Calculated properties

Rh$_2$Co$_3$ in Fmmm / WC / density of states within about 0.2 eV of the Fermi level: 1.564 states/eV per atom / spin polarisation near the Fermi level: -49.98 % / largest spin moment on one atom: 1.905 μB
C$_8$H$_{24}$In$_2$N$_2$ in P2$_1$/c / HSE06+D3 / density: 1.811 g/cm³ / mean distance to the nearest neighbour: 1.219 Å / β of the conventional cell: 94.06 ° / mean distance from the In site to its 2 nearest neighbours: 1.721 Å
Sr$_4$CuAuAs$_2$ in I4mm / r2SCAN meta-GGA / volume: 27.7 Å³/atom
BaIn2SnO6 in R-3 / SevenNet-0 (machine-learned potential) (remark: without LO-TO splitting) / highest zone-center phonon frequency: 529 cm-1
Ta$_8$Hg in I4/mmm, uniaxially strained by +1.6% along [110] / PET-MAD-S 1.6 (machine-learned potential) / volume: 18.3 Å³/atom
VMnCoNi in Pmmm / r2SCAN meta-GGA (remark: doubtful: it relaxed to a cell whose proportions differ from the given one's by over 8%) / volume: 11.9 Å³/atom
MgTiN2 in R-3m / SevenNet-0 (machine-learned potential) / formation energy: -1.38 eV/atom
AgTiSnS$_4$ in Imma, uniaxially strained by +2% along [001] / r2SCAN meta-GGA / volume: 21.4 Å³/atom
M'-YTaO$_4$ in P2/c, shear strain of +2.4% between the [010] and [001] directions / HSE06 hybrid DFT / mean distance to the nearest neighbour: 1.970 Å / shortest distance from Ta to its first shell of neighbours: 1.863 Å / longest distance from Ta to its first shell of neighbours: 2.205 Å
Bi-IV in Cmce / mBEEF / density of states within about 0.2 eV of the Fermi level: 0.525 states/eV per atom
CoAu$_3$ in Pm$\bar{3}$m / HSE06 hybrid DFT (remark: not the ground state) / volume: 16.5 Å³/atom
Sc4AlInSi4 in P4/m, +2.25% shear strain between [110] and [001] / DFT-LDA / density of states within about 0.2 eV of the Fermi level: 0.370 states/eV per atom